Simulation summary

Task: estimate the scalar-relativistic r2SCAN result for an isolated pair of neutral Ti and Cs atoms (lowest electronic state found, spin-unrestricted).
Answer: net number of unpaired electrons at 2.4 Å 3, net number of unpaired electrons at 2.6 Å 3 and net number of unpaired electrons at 2.8 Å 3

Task: estimate the scalar-relativistic r2SCAN result for the Sr–Y pair (neutral atoms, isolated) (most stable electronic state found within the spin-unrestricted approach).
Answer: net number of unpaired electrons at 2.2 Å 3 and net number of unpaired electrons at 2.4 Å 3